Simulation summary

With SevenNet-l3i5 (machine-learned potential), we obtain for IrNiSi4 (space group R-3m, No. 166) an elastic stiffness constant C44 of 14.37 GPa, a ν (Hill average) of 0.449, an isotropic aggregate VP of 4.821 km/s, a transverse sound velocity vt of the polycrystalline aggregate of 1.461 km/s and an elastic Debye temperature θD of 202.8 K.

With MGGAC, we obtain for a (11-20)-oriented Ti6NO2 surface (space group P-31m, No. 162) (d_slab = 5.1 Å) a theoretical energy gap of 0.00 eV.

With WC, we obtain for a tellurium dopant on a selenium site (TeSe) in Sc2Se (space group P-3m1, No. 164) (on 1 of 9 sublattice sites) a D(E) averaged from about 0.4 eV below to about 0.4 eV above EF of 1.168 states/eV per atom.

With DFT (PBEsol), we obtain for V substituting for Zr in Hf3Zr3NbN8 (space group R-3m) (1 in 6) a substitution energy of 2.18 eV.

Calculations on a neutral rhodium self-interstitial (Rh_i) in LaRhAl11 (space group P-1, No. 2) (26-atom simulation cell) with r²SCAN+rVV10 yield a D(E) averaged from about 0.4 eV below to about 0.4 eV above EF of 0.361 states/eV per atom.

With rVV10, we obtain for AsSeCl (space group C2/m, No. 12) an average electron effective mass of 0.30 mₑ.

Calculations on a titanium dopant on a chromium site (TiCr) in WMoCrC3 (space group P-6, No. 174) (on 1 of 6 sublattice sites) with PET-OMat-S (machine-learned potential) yield a substitution energy of -0.75 eV.

Calculations on a (0001)-oriented MgNi3 surface (space group P63/mmc, No. 194) (d_slab = 8.2 Å) with hybrid DFT (HSE06) (remark: doubtful: it includes the strain energy of another functional's geometry) yield a surface energy of 1.16 J/m2.

Calculations on a neutral zinc vacancy (VZn) in BaZnCr2O8 (space group R-3, No. 148) (48-atom simulation cell) with DFT (r2SCAN) yield an average outward breathing displacement of the defect's nearest neighbours of 0.143 angstrom and a largest atomic shift in the host crystal of 0.154 angstrom.

Calculations on a (10-10)-oriented Sc2TiZn6 surface (space group P6/mmm, No. 191) (d_slab = 12.8 Å) with hybrid DFT (HSE06) (remark: doubtful: it includes the strain energy of another functional's geometry) yield a surface energy of 1.52 J/m2.

With EV93, we obtain for a silicon dopant on a nitrogen site (SiN) (next to 2 Ga and 2 In) in In2Ga2AlN5 (space group Cm, No. 8) (on 1 of 25 sublattice sites) a net spin magnetization integrated over the cell of 1 μ_B and a maximum atom-resolved spin moment of 0.175 μ_B.

With HISS, we obtain for the (010) surface of Bi3AsSe2 (space group C2/c) (13.8 Å film) a theoretical energy gap of 0.00 eV.

With r²SCAN+D4+SOC, we obtain for a (010)-oriented KAsF6 surface (space group C2/m, No. 12) (d_slab = 11.5 Å) an ionization potential (IP) of 10.01 eV.

Calculations on ZrWTa2C4 (space group P-1, No. 2) with DFT (r2SCAN) yield a D(E) averaged from about 0.4 eV below to about 0.4 eV above EF of 0.344 states/eV per atom.

Calculations on the (100) surface of SrRhCoSi2 (space group I-4m2) (4.0 Å film) with LDA (VWN) (remark: doubtful: it includes the strain energy of another functional's geometry) yield a surface energy of 1.77 J/m2.

Calculations on Bi substituting for Ca in CaCuSb (space group P63/mmc) (1 in 8) with DFT (r2SCAN) yield a D(E) averaged from about 0.4 eV below to about 0.4 eV above EF of 0.229 states/eV per atom.

Calculations on HfMo2N3 (space group P6322, No. 182) with hybrid DFT (HSE06) yield a D(E) averaged from about 0.4 eV below to about 0.4 eV above EF of 0.333 states/eV per atom.

With DFT (LDA), we obtain for a (0001) slab of TiCo3 (thickness ~8 Å, Mn replacing the outermost Ti atoms) a net spin moment of 0.90 μ_B/atom.

Calculations on Mn substituting for V in WV2O6 (space group P42/mnm) (1 in 8) with DFT (r2SCAN) yield a cell parameter a of 4.618 angstrom, a length of lattice vector c of 8.891 angstrom, an average nearest-neighbor distance at the 6-coordinate dopant site of 2.053 angstrom and a ΔV_atom/V_atom of 0.136 %.

With SevenNet-0 (machine-learned potential), we obtain for a (110)-oriented RuRh2NiAl4 surface (space group P4mm, No. 99) (d_slab = 6.3 Å) a surface energy of 1.81 J/m2.

With vdW-DF2, we obtain for a (100)-oriented RuIn3 surface (space group P42/mnm, No. 136) (d_slab = 14.0 Å) (remark: doubtful: it includes the strain energy of another functional's geometry) a surface energy of 0.97 J/m2.

With PET-OMat-S (machine-learned potential), we obtain for a neutral Bi vacancy in ScZrBi (space group I4/mmm) (30-atom cell, from the pure elements) an E_form of 3.33 eV.

With HISS+SOC, we obtain for a (110)-oriented Y2SbTe surface (space group P4/mmm, No. 123) (d_slab = 12.2 Å) (remark: doubtful: it includes the strain energy of another functional's geometry) a surface energy of 0.48 J/m2.

Calculations on the (11-20) surface of MgYbGa4 (space group P-6m2) (10.9 Å film) with DFT (r2SCAN) yield a surface energy of 1.05 J/m2.

Calculations on Bi3SbP4S4 (space group P1, No. 1) with HSE06+D3 yield a D_calc of 5.121 g/cm³, a mean NN distance of 2.270 angstrom, a cell parameter a of 6.110 angstrom, a lattice constant b of 7.363 angstrom, a length of lattice vector c of 8.182 angstrom and a mean interatomic distance between antimony and its 2 nearest neighbouring atoms of 2.511 angstrom.

With r²SCAN+rVV10, we obtain for Co6Mg3Al2Si (space group Immm, No. 71) a D(E) averaged from about 0.4 eV below to about 0.4 eV above EF of 0.416 states/eV per atom and an alloy formation enthalpy from the Fm-3m parent compounds Co2MgSi and Co2MgAl of -21.23 meV/atom.

Calculations on a chlorine dopant on a sulfur site (ClS) (site 1 of 4) in Hf3Zr2S8Te2 (space group P-3m1, No. 164) (on 1 of 32 sublattice sites) with PET-OMat-S (machine-learned potential) (remark: doubtful: it includes the strain energy of another functional's geometry) yield a substitution energy of -0.38 eV.

Calculations on ordered In0.5Ga0.5S (space group C2/m, No. 12) with rev-vdW-DF2 yield a formation energy of -0.65 eV atom⁻¹.

With optB88-vdW, we obtain for a (11-20)-oriented theta-TaN surface (space group P-6m2, No. 187) (d_slab = 4.4 Å) (remark: doubtful: it includes the strain energy of another functional's geometry) a surface energy of 3.50 J/m2.

Calculations on a (110)-oriented chalcopyrite Ga0.5Al0.5As surface (d_slab = 10.0 Å) with HISS+SOC yield an ionization potential (IP) of 5.83 eV.

Calculations on a (100)-oriented ZrCo2P2 surface (space group I4/mmm, No. 139) (d_slab = 3.7 Å) with DFT (PBEsol) yield a net spin moment of 0.00 μ_B/atom.

Calculations on Ni6Ag2CoCu3Sn4 (space group Cm) with PET-OMat-S (machine-learned potential) yield a transverse sound velocity vt of the polycrystalline aggregate of 2.014 km/s and an elastic Debye temperature θD of 278.9 K.